Y5Sn4 in P63/mcm by r²SCAN => cell volume per atom 27.6 Å³/atom
Mg4CuAu3 in R-3m, no. 166 by r²SCAN => cell volume per atom 16.9 Å³/atom
Y3Ir2AuZn3 in P-62m, no. 189 by r²SCAN => cell volume per atom 19.4 Å³/atom
AgSnSi2Te6 in C2/c, no. 15 by r2SCAN+rVV10 => cell volume per atom 31.3 Å³/atom
NiCo3As3S5 in R3, no. 146 by r²SCAN => cell volume per atom 14.5 Å³/atom
RuCu2Zn8 in C2/m by r²SCAN => cell volume per atom 13.2 Å³/atom
AgBi2SnS5 in Cmc2_1, no. 36 by r2SCAN+rVV10 => cell volume per atom 23.8 Å³/atom
Ni4ZnAl5 in P4/mmm by r²SCAN => cell volume per atom 12.3 Å³/atom